Calculated properties

formula, case, functional, remark, result
H interstitial in amorphous In-Ga-Zn-O (In:Ga:Zn = 3:1:2), S5 (168-atom structural model), r²SCAN + transition-state theory, a learned potential made the glass; not checked against measurements, H/D isotope effect on diffusivity (DH/DD) at 100 °C 2.8; H/D isotope effect on diffusivity (DH/DD) at 200 °C 2.0
interstitial H in amorphous In-Ga oxide (In:Ga = 1:2), 180-atom sample no. 2, r²SCAN + transition-state theory, a learned potential made the glass; not checked against measurements, H/D isotope effect on diffusivity (DH/DD) at 100 °C 1.7; H/D isotope effect on diffusivity (DH/DD) at 200 °C 1.7; H/D isotope effect on diffusivity (DH/DD) at 300 °C 1.7